DFT results

At the rev-vdW-DF2 level, the band of the rock of CH3 bonded to O (mixed with the bend of OH bonded to Si; 7 modes per cell) at the reacting site before the step O-H* + O-Hf(OMe)3* → (O)2Hf(OMe)2* + MeOH (earlier: Hf(OMe)4 monomer binds at O-H and loses OMe as MeOH) on amorphous SiO2 with 4.1 OH/nm² (1.5 nm² cell) (remark: such values missed their lab check in r2SCAN+rVV10; one small patch, and a learned potential made the glass) shows an intensity-weighted average harmonic wavenumber of 1147 cm-1.